## Hf₃S₂Se₂Te₂ (space group P3m1)
r2SCAN+rVV10 results
volume: 26.0 Å³ per atom

## SnAgGe (space group F-43m), using the SnPtGe cell parameters
DFT (r2SCAN) results
remark: without LO-TO splitting
top optical phonon: 165 cm⁻¹

## delta1-MoN
DFT (LDA) results
density of states within about 0.2 eV of the Fermi level: 0.522 states/eV per atom
mean Fermi velocity: 6.487 10⁵ m/s

## Ni5SiP (space group P4/mmm)
MACE-MPA-0 (machine-learned potential) results
shear modulus (Hill average): 83.10 GPa
Young's modulus (Hill average): 218.5 GPa
elastic constant C11: 273.6 GPa
elastic constant C12: 140.0 GPa
elastic constant C13: 167.0 GPa
elastic constant C33: 278.4 GPa

## HfSeTe (space group P3m1), under 1.5 GPa
r2SCAN+rVV10 results
change in volume: -4.514 %

## BaSm₂O₃ (space group P-3m1)
MACE-MPA-0 (machine-learned potential) results
volume: 17.0 Å³ per atom

## bcc Ba, +3% biaxial strain parallel to (001)
HSEsol results
density of states within about 0.2 eV of the Fermi level: 1.088 states/eV per atom
mean Fermi velocity: 4.157 10⁵ m/s
energy relative to the unstrained cell: 4.307 meV/atom
mean in-plane stress, positive in tension: 0.350 GPa

## TaNb₂HfC₄ (space group P3m1)
rev-vdW-DF2 results
density of states within about 0.2 eV of the Fermi level: 0.471 states/eV per atom